First-principles data

Compound, System, Method, Remark, "sum of the lowest formation energy and the long-range migration barrier, charge +1 [eV]"
interstitial H in a-InGaZnO4 cooled at a rate of 270 K ps⁻¹, "mean over samples, Fermi level at the conduction band minimum, against ½H2", r2SCAN, "a learned potential made the glass; the activation energy is too high, to judge by measurements", 0.04
interstitial H in amorphous Sn-Zn oxide (Sn:Zn = 1:2), "154-atom sample no. 2, Fermi level at the conduction band minimum, against ½H2", r2SCAN, "a learned potential made the glass; the activation energy is too high, to judge by measurements on In-Ga-Zn oxides", -0.13
H interstitial in amorphous In-Al-Zn-O (In:Al:Zn = 3:1:2), "154-atom sample no. 5, Fermi level at the conduction band minimum, against ½H2", r2SCAN, "a learned potential made the glass; the activation energy is too high, to judge by measurements on In-Ga-Zn oxides", 0.08
interstitial H in amorphous In-Ga-O with an In/Ga atomic ratio of 2/1, "mean over samples, Fermi level at the conduction band minimum, against ½H2", HSE06, "a learned potential made the glass; the activation energy is too high, to judge by measurements", 0.05